According to transition-state theory on rev-vdW-DF2//r2SCAN+rVV10 (no better than guessing on published processes), the initial uptake of dichlorobis(cyclopentadienyl)hafnium after the inhibitor acetic acid (100 Pa; a full layer wherever it stays) on bare tungsten(110) versus amorphous SiO₂, OH coverage 4.1 nm⁻² (precursor at 10 Pa) (remark: this method missed its lab check on sticking probabilities; first steps on ideal surfaces, not a film's selectivity; one patch of a glass that a learned potential made; the limits are for a further step that takes 1 s or no time; the reference surface relaxed to a lower form; the slab has a lower form; this approach missed its lab check on selectivity; uptake on SiO2 is rough; uptake on W(110) may be too low) has a lower bound on the orders of magnitude by which uptake is faster on W(110) than on SiO₂ at 150 °C of -42.8 and an upper limit of log10(R_W(110)/R_SiO₂) for uptake at 150 °C of -37.1.